DFT results

| Formula | Symmetry | System | Method | Quadrupole coupling eQVzz/h of ⁶⁷Zn [MHz] | Field-gradient asymmetry η | Net spin on the atom (in its Voronoi cell) [electrons] | Net s spin on the atom (in its PAW sphere) [electrons] | Net p spin on the atom (in its PAW sphere) [electrons] | Net d spin on the atom (in its PAW sphere) [electrons] |
|---|---|---|---|---|---|---|---|---|---|
| InGaZnO4 | No. 10 | defect pair of tin at the indium position and a zinc antisite on the gallium site, Ga and Zn ordered in rows, charge +1, spin 1/2, on the In site with 6 O at a mean 2.19 Å, about Cs symmetry, nucleus: Zn with 4 O at 1.97 Å, part of the defect, 2.52 Å from the atom with the most spin | DFT-HSE06 | 7.90 | 0.83 | 0.007 | -0.005 | -0.006 | 0.018 |